First-principles data

When InSbTe<sub>2</sub>S in Cm is calculated with HSE06+D3(BJ) (remark: doubtful: the cell and its end members may not have kept one structure), the energy relative to the composition-weighted average of InSbS<sub>3</sub> and InSbTe<sub>3</sub> in their P3m1 forms is 36.05 meV/atom.